Calculated properties

- magnesium metasilicate (No. 161), neutral Mg vacancy, 40 atoms per supercell, pure elements as reference: r2SCAN formation enthalpy 8.92 eV
- C₃NbTaTi (No. 156), neutral Nb-on-Ti antisite, 24 atoms per supercell, pure elements as reference: MS2 (remark: doubtful: it includes the strain energy of another functional's geometry) formation enthalpy 0.94 eV
- γ-Si3N4 (Fd-3m), neutral Si vacancy (4-fold site), 28-atom cell, Si-rich: PET-OMat-S (machine-learned potential) (remark: doubtful: the cell, or its vacuum, may be too small for this result) formation enthalpy 9.28 eV
- ordered AlSb₀.₅As₀.₅ (No. 115), neutral Sb-on-As antisite, 32 atoms per supercell, pure elements as reference: PBEsol formation enthalpy 0.57 eV
- AsInPd₅ (No. 123), neutral In vacancy, 28 atoms per supercell, pure elements as reference: PET-OMat-S (machine-learned potential) formation enthalpy 3.05 eV
- As₂In₄PSb (No. 160), neutral P vacancy, 32 atoms per supercell, pure elements as reference: PBEsol formation enthalpy 2.01 eV
- InN₄Sc₂Y (No. 99), neutral N vacancy (next to 1 In, 1 Sc and 4 Y), 32 atoms per supercell, pure elements as reference: PBE formation enthalpy 2.79 eV
- copper(I) nitride (No. 221), neutral Cu vacancy, 32-atom supercell, N-rich conditions: LDA formation enthalpy 1.03 eV
- 2H-silicon carbide, neutral Si vacancy, 36-atom supercell, C-rich conditions: r2SCAN (remark: doubtful: it includes the strain energy of another functional's geometry) formation enthalpy 7.18 eV
- tetragonal potassium hydrogen difluoride, neutral H self-interstitial, 32 atoms per supercell, pure elements as reference: PBEsol (remark: doubtful: the cell's symmetry or starting geometry may have kept it from a lower structure) formation enthalpy 4.07 eV
- ordered Sn₀.₂₅Si₀.₂₅Ge₀.₅ (No. 25), neutral H interstitial defect, 32 atoms per supercell, pure elements as reference: PBE (remark: doubtful) formation enthalpy 1.02 eV
- Cd₅S₃Se₃Zn (No. 156), neutral S vacancy (site 1 of 3), 48 atoms per supercell, pure elements as reference: PBEsol formation enthalpy 2.70 eV
- Ga2AlP3 (P3m1), neutral Ga interstitial, 36-atom cell, from the pure elements: PBEsol formation enthalpy 2.56 eV
- In₃P₂Sb (No. 156), neutral P-on-Sb antisite, 24 atoms per supercell, pure elements as reference: MACE-MPA-0 (machine-learned potential) formation enthalpy -0.36 eV
- NbPS (No. 71), neutral Li interstitial defect, 30 atoms per supercell, pure elements as reference: PET-MAD-S 1.6 (machine-learned potential) formation enthalpy -0.06 eV
- OsSe2 (Pa-3), neutral Se vacancy, 24-atom cell, Os-rich: rev-vdW-DF2 (remark: doubtful: it includes the strain energy of another functional's geometry) formation enthalpy 4.21 eV